According to r2SCAN, rhombohedral BiSnK in R3m has a net magnetization of 0.00 Bohr magnetons per atom.